Computed values

- a-InGaZnO4 at a low density of 5.24 g/cm³, O atom (bonded to 1 In, 1 Ga and 1 Zn; 3.70 Å from the defect) at interstitial H (charge +1; as a hydroxyl; nearest metals Zn at 2.5 Å, In at 2.7 Å, Ga at 3.2 Å, Ga at 3.4 Å and Zn at 3.5 Å): HSE06 on r2SCAN geometries (remark: such values missed their lab check; a learned potential made the glass) ¹⁷O quadrupole coupling constant (C_Q) 5.24 MHz
- amorphous indium gallium zinc oxide (In:Ga:Zn = 1:2:1 in atomic ratio) with interstitial oxygen, at a site where it rests at charge 0 as a peroxide ion, with O bonded to Ga at 1.91 Å, Ga at 2.11 Å, and O bonded to Ga at 1.95 Å, Zn at 2.03 Å: HISS (remark: a learned potential made the glass; not checked against measurements, and a related check on crystals missed; one site in one model; includes a lasting rearrangement of the glass) (−2/0) level's depth below the conduction band minimum 1.27 eV, (−2/0) level relative to the valence band maximum 2.31 eV
- Ru(0001), with a full layer of H in fcc hollows, F atom (in CHF2; bonded to C; one of 2 alike) of reacted CF2 (turned into CHF2 (with H from the slab, on Ru)), coverage 0.99 per nm²: PBEsol ΔSCF on r2SCAN+rVV10 geometries (remark: not checked against measurements; other products may be lower) F 1s CLS vs. C-bonded F in gas-phase CF2 (WF of the adsorbate-free surface added) -4.81 eV
- Co(cyclo[CCHCHCHCH])Cp adsorbed on Co/Si-terminated CoSi(100): rev-vdW-DF2 (remark: this method missed its lab check) ΔEf (vs. Co(s), CH4(g), H2(g)) 9.91 eV
- Zr-doped CaTiO3 perovskite (2 Zr replacing Ti per 8 f.u.), one quasi-random cell, stress-free, space group P21, pseudocubic axes a ≤ b ≤ c: LDA (remark: the same calculation in PBEsol on the r2SCAN+rVV10 structure missed its lab check; functionals give different space groups) aa component of the electronic dielectric tensor 5.81, high-frequency dielectric constant along b 5.65, optical dielectric constant along the c axis 5.76
- α-cristobalite SiO2(101) surface with 4.9 single silanol groups per nm², C atom (in C12H15HfO; bonded to 3 H and C; one of 2 alike) of the adsorbed product of the step O-Hf(MeCp)2(OMe)* + H2O + H2O → O-Hf(MeCp)2(OH)* + MeOH + H2O (earlier: Hf(MeCp)2Me(OMe) binds at O-H and loses Me as CH4), coverage 0.61 per nm²: PBEsol ΔSCF on r2SCAN+rVV10 geometries (remark: not checked against measurements; the product may have lower forms) core-level C 1s binding-energy shift (relative to C bonded to 3 H and C in gaseous Hf(MeCp)2Me(OMe)) 0.20 eV
- non-crystalline In–Ga–Zn oxide with [In]:[Ga]:[Zn] = 2:1:2, In atom (bonded to 5 O; 2.50 Å from the defect) at interstitial H (charge +1; as a hydroxyl; nearest metals Zn at 2.4 Å, In at 2.5 Å, Ga at 2.5 Å, Ga at 2.5 Å and Zn at 2.6 Å): r2SCAN (remark: not checked against measurements; a learned potential made the glass; without the cell's charged background, about 0.2 eV higher per unit of positive charge; with the core hole its sign may differ) In 1s XPS binding energy shift (initial-state approximation) referenced to the mean of all In sites in the defect-free film -0.02 eV, defect-induced initial-state shift in the In 1s binding energy of the same atom 0.19 eV
- gas-phase reaction SiEt(OMe)3 → SiEt(OMe)2 + OMe: a collision-limit estimate on PBE0-D3(BJ) (remark: not checked against measurements) maximum possible log10 k∞ at 200 °C, k∞ in s⁻¹ -33.3, maximum possible log10 k∞ at 300 °C, k∞ in s⁻¹ -24.1, maximum possible log10 k∞ at 400 °C, k∞ in s⁻¹ -17.6
- wurtzite GaN (space group P6_3mc, #186), Mg(Ga)-O(N) pair, in its lowest form at each charge: DD-r2SCAN (remark: not checked against measurements) V_rel (q = 0) 2.3 Å^3, biaxial strain coefficient of the formation energy, (001) plane, tensile strain positive, charge state q = 0 -61 meV/%, lowest slope of formation energy vs. tensile strain among defect orientations, uniaxial stress along [100], charge 0 -21 meV/%, rate of change of the formation energy with uniaxial-stress tensile strain along [100], q = 0, highest value over orientations -19 meV/%
- bare RuAl (110) substrate, surface Al atom (bonded to 6 Ru and 4 Al, and to Al of the adsorbate; 0.1 Å below the adsorbate-free surface's top heavy atom) beside intact adsorbed AlMe2Cl, coverage 1.00 per nm²: r2SCAN+rVV10 (remark: at best metastable, as a reacted form is lower) shortest Al-Ru bond distance 2.50 angstrom, longest Al–Ru bond length 2.62 angstrom, shortest Al–Al bond 2.84 angstrom, length of the longest aluminum–aluminum bond 2.99 angstrom, distance from Al to the bonded Al atom of the adsorbate 2.70 angstrom
- CHC(C)O on O-precovered Rh(211) (5.6 O/nm²), 1.07 nm² cell: rev-vdW-DF2 (remark: the search may have missed a lower arrangement of the layer) minimum bond length from adsorbed-species carbon to surface rhodium 1.93 angstrom, max. C-C bond length (adsorbate) 1.50 angstrom, length of the C–H bond in the adsorbed state 1.10 angstrom, length of the C–O bond in the adsorbed state 1.22 angstrom
- (111) face of silicon with one hydrogen atom bonded to each outermost atom, recoil ejection of Si from the surface, kick along the outward normal to the Si atom, which has 4 Si-Si bonds to the surface and lies 2.26 Å below the highest atom, 1.15 nm² cell at 0 K, one trajectory after a recoil of 13.28 eV: r2SCAN molecular dynamics force on Si at 5.74 fs (positive back toward the surface) 3.49 eV/Å, force on Si at 11.88 fs (positive back toward the surface) 2.78 eV/Å, force on Si at 17.35 fs (positive back toward the surface) 2.19 eV/Å, force on Si at 24.35 fs (positive back toward the surface) 3.09 eV/Å, force on Si at 30.72 fs (positive back toward the surface) 2.72 eV/Å, force on Si at 39.22 fs (positive back toward the surface) 3.33 eV/Å
- W(110) (clean surface), (cyclopentadienyl)tris(dimethylamido)zirconium adsorbed, 1.13 nm² cell: r2SCAN+rVV10 (remark: crowded by its periodic images; the adsorbed molecule has a nearly broken bond) d_min(C_molecule–W_surface) 2.13 angstrom, d_min(Zr_molecule–W_surface) 2.98 angstrom, d_min(N_molecule–W_surface) 2.30 angstrom, maximum Zr-C bond elongation upon adsorption 87 %, net Bader charge of the adsorbed molecule -1.33 e
- B1 MgO, point defect C(O), charge 0, spin 1, about D3d symmetry: HSE06 (remark: such values missed their lab check; not corrected for spin contamination) axial ZFS DSS from the spin-spin interaction alone 20711 MHz, unsigned ZFS E value (electron spin dipolar term only) 0.00 MHz
- Mo(110)/a-Al2O3/Mo(110) stack with 6.2 extra O atoms per nm², O atom (bonded to 1 Al at 1.81 Å and 2 Mo at 1.97 to 2.06 Å; 2.5 Å from the defect's centre; 1.3 Å outside the electrode's outer plane) at a Mo vacancy (0.3 Å outside the electrode's outer plane) in a stack: LAK ΔSCF on r2SCAN geometries (remark: atoms' shifts narrowly missed their lab check; one small model of the interface; the stack has a lower, rebuilt form; the shift's zero is unsure by a few tenths of an eV) EB(O 1s) − ⟨EB⟩(O 1s in defect-free amorphous Al2O3, 3–5.5 Å from the metal) -1.95 eV
- an O vacancy with added F near the interface of amorphous HfO2 on amorphous In2O3, 0.0 Å into the amorphous HfO2 from interface 1: r2SCAN (remark: one site in one model; a lower structure may be missing; not checked against measurements) Eb (positive if bound) vs. interstitial F 5.1 Å into amorphous HfO2, EF at the valence band maximum of amorphous In2O3 2.44 eV, binding energy of F relative to interstitial F at 5.1 Å into the amorphous HfO2, positive for bound, EF at the a-In2O3 midgap 2.44 eV, Eb(F) referenced to F interstitial 5.1 Å inside a-HfO2, bound > 0, EF = EC of a-In2O3 2.44 eV
- rutile cell of 16 TiO2 formula units with 1 Ti replaced with Sr and 2 H inserted interstitially, lowest arrangement found, stress-free, space group P1, the ideal rutile cell's axes a ≤ b: PBEsol on r2SCAN+rVV10 geometries (remark: this method missed its lab check; the rutile cell can't hold a distortion that may lower it) aa component of the electronic dielectric tensor 6.63, high-frequency dielectric constant along b 6.63, optical dielectric constant along the c axis 7.63
- one Mo atom on free-standing monolayer 1H-MoS2 with one Mo vacancy: r2SCAN+rVV10 (remark: not checked against measurements; the atom falls into the opening, which then holds it; a hop in from further out wasn't calculated; leaving the opening costs more) out-of-plane migration barrier through the layer from the landing site 0.00 eV
- N adsorbed on clean Cu(110), coverage 16.7 nm⁻², 0.72 nm² cell: r2SCAN+rVV10 (remark: a rebuilt layer, which a real surface needn't reach; from a provisional projection; the slab may be too thin) average back-bond ICOHP to Cu before surface modification (bonds that stay intact, surface Cu that receives 2 added N) -0.84 eV, avg. ICOHP (Cu–Cu back bonds, intact), after modification, surface Cu bound to 2 added N -0.47 eV
- cleavage of the Zn–O bond in the Zn(OH)(H2O)2–OZn(OH)(H2O)2 cluster (a model of In, Ga, Zn or Sn oxide, e.g. IGZO or ITO) by aqueous H2PO4⁻, 3 further explicit waters, etchant at 1 mol/L, a path on which the metal first binds the new group: ωB97M-V/SMD//B3LYP-D4 (remark: this method missed its lab check; includes the metal's uptake of water; the metal may hold too few waters; forms with a further bridge, which can be much lower, were left out) electronic complexation energy (reactant complex minus separated reactants) -109.1 kJ mol⁻¹, electronic energy of the first transition state (Zn-O bond formation) relative to the separated reactants -95.7 kJ mol⁻¹, electronic energy of the first intermediate (bond intact, new non-water ligand on the metal) relative to the separated reactants -124.4 kJ mol⁻¹, ΔE_elec (separated reactants → Int2, bond intact, new metal-bound group other than H2O) -109.6 kJ mol⁻¹, electronic energy of the zinc–oxygen bond cleavage transition state (TS3) referenced to the infinitely separated reactants -81.8 kJ mol⁻¹, electronic energy change from the isolated reactants to the product complex -109.5 kJ mol⁻¹
- a single W adatom on Ta(110) with Si in a quarter of its top layer: RPBE (remark: the same calculation in r2SCAN+rVV10 missed its lab check on metal adatoms; the adatom is metastable, as it's lower once it enters or rearranges the surface; the added element's arrangement is assumed) ΔE_ads from the free atom (negative = exothermic) -6.373 eV
- zinc-doped HfO2 in the polar Pca2_1 phase, Zn on 9.38% of cation sites with compensating V_O on 4.69% of O sites, stress-free, one quasi-random Hf29Zn3O61 cell: r2SCAN+rVV10 Q_Bader(Zn), mean 1.37 e, Q_Bader(Hf), mean 2.72 e, Q_Bader(O), mean -1.36 e
- wurtzite AlN (space group P6_3mc, #186), point defect P(i), charge -1, no free-carrier scattering, 1e20 defects/cm³, averaged over directions: r2SCAN + T-matrix and Boltzmann transport (remark: this method missed its lab check on dopants that give free carriers; the defect's scattering is probably a little low) lattice thermal conductivity (LTC) at T = 200 K 111 W/m·K, lattice thermal conductivity (LTC) at T = 400 K 74.5 W/m·K, lattice thermal conductivity (LTC) at T = 600 K 58.1 W/m·K
- surface reaction CH3CH2CH3_ads → CH3CH2CH2_ads + H_ads on Al3Sc(111), Al/Sc termination: optB88-vdW//rev-vdW-DF2 (remark: not checked against measurements) ΔEr (each adsorbed species calculated separately) 0.12 eV
- HfO2(-111) (monoclinic, clean surface), Xe atom (bonded to Hf of the surface) of reacted XeF2 (split into Xe (on Hf) and 2 × F (on Hf)), coverage 0.76 per nm²: r2SCAN on r2SCAN+rVV10 geometries (remark: other products may be lower) ground-state Bader charge of Xe 0.06 e, final-state Bader charge of Xe, including the core-hole charge 0.95 e, extra electrons in the adsorbate's Bader volumes with the core hole relative to the ground state (overestimate of charge transfer) 0.12
- a-Ga2O3, nearest metal to an H on metal at interstitial H (charge -1): HSE06 on r2SCAN geometries (remark: such values missed their lab check; a learned potential made the glass; some sites aren't minima in HSE06; some sites include a lasting rearrangement of the glass; most sites probably have a lower form) average absolute value of e²qQ/h (C_Q) for ⁷¹Ga at 16 such sites occupied by gallium 25.8 MHz, absolute ⁷¹Ga C_Q (lowest of 16 sites where that metal is Ga) 6.7 MHz, ⁷¹Ga nuclear quadrupole coupling constant C_Q (largest absolute value, 16 sites with Ga in that position) 47.0 MHz, 1σ site-to-site scatter of the unsigned ⁷¹Ga quadrupole coupling C_Q (e²qQ/h) for 16 sites where the atom in question is Ga 9.2 MHz, size of the quadrupole coupling C_Q of ⁷¹Ga (mean over the 9 sites where it's bonded to 3 O and 1 H) 25.6 MHz, size of the quadrupole coupling C_Q of ⁷¹Ga (mean over the 6 sites where it's bonded to 4 O and 1 H) 29.3 MHz
- beta-Si3N4, point defect Pt(Si), charge -1, spin 1/2, about C1 symmetry, nucleus: N with 2 Si at 1.66 Å and 1 Pt at 2.12 Å, 2.12 Å from the atom with the most spin: DD-PBE0 on HSE06 geometries ¹⁴N isotropic hyperfine coupling constant 47.9 MHz, ¹⁴N anisotropic hyperfine constant b (A∥ = a + 2b) 10.3 MHz, e²Qq/h (¹⁴N) -2.34 MHz, Voronoi atomic spin population ρ 0.206 electrons
- amorphous SiO2 containing one OH for every six silicon atoms (simulated as Si36O75H6), one CH4 molecule, at one cell's lowest site, centred 3 Å from the nearest atom of the undisturbed glass, closest contact H to O 2.53 Å: r2SCAN+rVV10 (remark: not checked against measurements; the glass is a bond-switching model) E_sol (vs. free gas, < 0 if bound) -0.29 eV, ZPE correction to E_sol 0.06 eV
- monoclinic ZrO2 (space group P21/c), interstitial Mn: DD-RSH-CAM distance between Mn and its nearest neighbor O in the +5 charge state 1.80 angstrom, distance between Mn and its nearest neighbor O in the +3 charge state 1.84 angstrom, distance between Mn and its nearest neighbor O in the +2 charge state 1.89 angstrom, distance between Mn and its nearest neighbor O in the +1 charge state 2.02 angstrom, distance between Mn and its nearest neighbor O in the 0 charge state 2.03 angstrom, distance between Mn and its nearest neighbor O in the -1 charge state 2.03 angstrom
- C–Bi pair (neutral atoms, isolated), lowest electronic state found, relative to the separate atoms: scalar-relativistic ωB97M-V (remark: not checked against measurements; lacks spin-orbit coupling, which matters here) interatomic potential energy U(r) at r = 0.8 Å 170.0 eV, interatomic potential energy U(r) at r = 0.9 Å 106.5 eV, interatomic potential energy U(r) at r = 1 Å 67.48 eV, interatomic potential energy U(r) at r = 1.1 Å 42.43 eV, interatomic potential energy U(r) at r = 1.2 Å 25.93 eV, interatomic potential energy U(r) at r = 1.3 Å 14.97 eV
- MoS2 monolayer on a polar CuBiP2S6 monolayer, 2×2 on 1×1 cells, the polar layer strained to fit, the polar layer's dipole away from MoS2, which lies on its side without the Cu: r2SCAN+rVV10 (remark: not checked against measurements) valence band offset (MoS2 VBM minus polar-layer VBM) 0.406 eV, Ev of MoS2 (vacuum level below the polar layer set to zero) -5.729 eV, conduction band edge Ec of MoS2 with respect to the vacuum level beneath the polar layer -4.048 eV
- N on O's site in amorphous In-Zn oxide (In:Zn = 2:1), at an O site originally bonded to Zn at 1.90 Å, In at 2.05 Å, In at 2.08 Å, Fermi level at the conduction band minimum, against ½N2 and ½O2: r2SCAN (remark: a learned potential made the glass; not checked against measurements, and a related check on crystals missed; one site in one model) charged-state formation energy (q = +1) 4.51 eV